Simulation summary

Crystal & Space group & Functional & Remark & Highest-frequency Γ mode without LO–TO splitting [cm^-1] \\
\hline
ZnCu$_{3}$O$_{4}$ & #107 & PBE+D3(BJ) & without LO-TO splitting & 570 \\